MoCl5 adsorbed on a full inhibitor layer of pinacolborane (bound by HBpin + H* → BC6H12O2* + H2; 2.8 per nm²) on amorphous SiO2 with 4.1 OH per nm² (1.45 nm² cell) was studied in r²SCAN+rVV10 (remark: one patch of a glass that a learned potential made; the reference layer relaxed to a lower form; the slab has a lower form), where its shortest distance from the molecule's Cl to an inhibitor's O equals 3.04 Å, its height of the precursor's Mo above the undisturbed layer's top heavy atom equals 0.7 Å and its net Bader charge of the adsorbed molecule equals -0.02 e.